We ran LAK on r2SCAN geometries on a Ga atom (bonded to 4 O; 3.56 Å from the defect) at an O vacancy (charge +2; the missing O was bonded to 2 Ga and 1 Zn; nearest metals Zn at 2.2 Å, Ga at 2.7 Å, Ga at 3.3 Å, Ga at 3.5 Å and Zn at 3.5 Å) in amorphous ternary oxide containing gallium and zinc in a mole ratio of 2 to 1 (remark: such values missed their lab check; a learned potential made the glass) and found that its quadrupole coupling C_Q of ⁷¹Ga is -11.9 MHz.
We ran HSE06 on r2SCAN geometries on a Ga atom (bonded to 4 O; to 5 O without the defect; 2.05 Å from the defect) at an O vacancy (charge 0; the missing O was bonded to 3 Ga; nearest metals Ga at 2.1 Å, Ga at 2.1 Å, Ga at 2.3 Å, Ga at 3.0 Å and Ga at 3.2 Å) in amorphous Ga2O3 (remark: such values missed their lab check; a learned potential made the glass) and found that its quadrupole coupling C_Q of ⁷¹Ga is -15.7 MHz.
When a Ga atom (bonded to 5 O at 1.88 to 2.06 Å) in amorphous ternary oxide containing indium and gallium in a mole ratio of 1 to 5 (sample 5, generated by quenching, no defect introduced) is calculated with HSE06 on r2SCAN geometries (remark: such values missed their lab check; a learned potential made the glass), the quadrupole coupling C_Q of ⁷¹Ga is 19.1 MHz.